First-principles data

F on O's site in beta-Ga2O3 [C2/m] (threefold (two octahedral Ga neighbors) O site, charge +1, no free-carrier scattering, 1e20 defects/cm³, axes b < c < a) was studied in PBEsol (partly with r2SCAN force constants) + T-matrix and Boltzmann transport (remark: the same calculation in r2SCAN missed its lab check on dopants that give free carriers; the defect's scattering is probably a little low), where its κph (∥ a, 300 K) equals 12.2 W/mK, its κph (∥ b, T = 300 K) equals 19.9 W/mK and its lattice contribution to the thermal conductivity normal to both the a and b axes at room temperature equals 15.9 W/mK.